hydrogenated amorphous silicon carbon nitride (SiCN:H) with 39 at.% H (model composition Si₃₆N₂₂C₂₈H₅₄), reaction Si-N + H2 → Si-H + H-N of one molecule with one Si-N bond, one site chosen for a low TS, d(Si–N) = 1.75 Å, neighbors: 2 N + 2 C (attacked Si), 1 H + 2 Si (leaving N), angles to the bond at N = 108°, 115° by r²SCAN+rVV10 (remark: this method missed its lab check on reaction energies; the glass is a bond-switching model; the attacked bond doesn't fully break) => reaction free energy (25 °C, 1 bar of each gas) 1.46 eV, reaction free energy (400 °C, 1 bar of each gas) 1.96 eV, reaction free energy (900 °C, 1 bar of each gas) 2.66 eV